First-principles data

formula	symmetry	method	result
Ir₂Si	Fm3̄m, no. 225	r²SCAN	mean Bader charge on iridium atoms -0.92 e; mean Bader charge on silicon atoms 1.85 e
Ni₅RhSe₈	F4̄3m, no. 216	r²SCAN	average Bader volume of Ni 11.3 Å^3; average Bader volume of Rh 20.1 Å^3; average Bader volume of Se 21.7 Å^3
GdCrRuO₆	Cc, no. 9	r²SCAN+U	electron DOS mass m_de 15 mₑ; effective density of states at the conduction band edge at room temperature 1.5e+21 per cm³; energy offset of the next same-spin conduction band 0.00 eV; effective mass (holes) 5.0 mₑ; DOS effective mass m*_DOS (holes) 4.4 mₑ; N_v at room temperature 2.3e+20 per cm³
C30H10Eu4O26	P-1	HSE06	calculated energy band gap 2.18 eV
BaCuCrF₇	Cc, no. 9	r²SCAN+U	electron band mass 14.00 mₑ
Y2PdPt	P21/m	r²SCAN	plasma frequency 4.31 eV; root mean square (RMS) electron velocity on the Fermi surface 4.97 ×10⁵ m/s; ρ_0 × λ 13.9 ×10⁻¹⁶ Ω m²; smallest principal plasma frequency 3.35 eV; maximum Drude plasma frequency 5.04 eV; ρλ product along the best axis 10.3 ×10⁻¹⁶ Ω m²
KCaGeCl₅	C2/c, no. 15	r²SCAN+rVV10	n(K 3p) per atom summed over filled states 6.0; VBM-referenced center of mass of the occupied K 3p partial DOS -12.18 eV; n(Ge 4s) per atom summed over filled states 1.9; VBM-referenced center of mass of the occupied Ge 4s partial DOS -5.49 eV; n(Ge 4p) per atom summed over filled states 1.5; n(Cl 3p) per atom summed over filled states 5.6
SrPtAl₃	Pnma, no. 62	r²SCAN	mean Bader charge on strontium atoms 1.26 e; mean Bader charge on platinum atoms -4.24 e; mean Bader charge on aluminum atoms 0.99 e
Na4La3NpTe8	R-3m	r²SCAN+rVV10	average Bader volume of Na 10.3 Å^3; average Bader volume of La 23.5 Å^3; average Bader volume of Np 24.2 Å^3; average Bader volume of Te 50.6 Å^3
TiTa2Ir3	Cmmm	r²SCAN	average Bader volume of Ti 8.8 Å^3; average Bader volume of Ta 12.9 Å^3; average Bader volume of Ir 19.5 Å^3
Zn₂GaCr₃Te₈	R3̄m, no. 166	r²SCAN+rVV10	d ln μ/d ln V of the magnetic moment μ 0.59; bulk modulus 58.9 GPa
LiZnCrF₆	P3̄1c, no. 163	r²SCAN+U	calculated smallest direct gap 3.96 eV